Computed values

According to HSE06, a (110) film of BaZn (about 11 Å thick, with Ca for the outermost Ba) has a calculated electronic band gap of 0.00 eV.